First-principles data

At the rev-vdW-DF2 level, NH₂ adsorbed on Ru(0001) with a precoverage of 2.9 PF₃ nm⁻² (1.02 nm² cell) shows a nearest surface Ru distance from adsorbate N of 2.11 Å and a N-H bond length of the adsorbed species of 1.03 Å.